First-principles data

Compound; Symmetry; Theory; Result
Fr2NpBr6; Fm-3m; r²SCAN+rVV10; enthalpy of formation -1.92 eV per atom
Zn3Ga8; Pm-3m; r2SCAN; "N_3d(EF) of Zn in states/(eV·Zn atom) 0.016; N_4s(EF) of Ga in states/(eV·Ga atom) 0.083; N_4p(EF) of Ga in states/(eV·Ga atom) 0.29"
Mg4Rh5Ga; P4/mmm; r2SCAN; "minimum Rh–Ga interatomic distance 2.59 Å; minimum Mg–Rh interatomic distance 2.66 Å"
NH4CdPO4·H2O; Pnma; r²SCAN+rVV10; "mean net atomic charge of N from Bader analysis -1.20 e; mean net atomic charge of H from Bader analysis 0.55 e; mean net atomic charge of Cd from Bader analysis 1.41 e; mean net atomic charge of P from Bader analysis 3.85 e; mean net atomic charge of O from Bader analysis -1.47 e"
AgCuHgSiSe4; I-4; r2SCAN; "mh (∥ ab) 0.87 m0; mh* (∥ c) 0.72 m0"
Ag6InBi; Pmm2; r2SCAN; "optical reflectivity R at 450 nm 61 %; optical reflectivity R at 550 nm 68 %; optical reflectivity R at 633 nm 72 %; optical reflectivity R at 650 nm 72 %"
Al2GeS4; C2/m; r2SCAN; computed bandgap 0.59 eV
PaTcH5; Immm; r2SCAN; "wavelength of the dip in R(λ) 510 nm; reflectance at the dip 43 %"
sulvanite-type copper vanadium selenide; -; r2SCAN; "mean net atomic charge of Cu from Bader analysis 0.39 e; mean net atomic charge of V from Bader analysis 1.36 e; mean net atomic charge of Se from Bader analysis -0.63 e"
CoRuGaSi; F-43m; r2SCAN; "Ga 4p electron count per atom (filled states) 2.2; centre of gravity of the occupied Ga 4p states with respect to the Fermi energy -5.29 eV; Si 3p electron count per atom (filled states) 2.7; centre of gravity of the occupied Si 3p states with respect to the Fermi energy -5.35 eV"
holmium chromate; I4_1/a; r²SCAN+U; mean local plus induced spin moment per Cr atom 1 Bohr magnetons
Cu6GaO8; Fm-3m; r2SCAN; "Im ε_inter at ħω = 3 eV 6.3; Im ε_inter at ħω = 5 eV 2.9"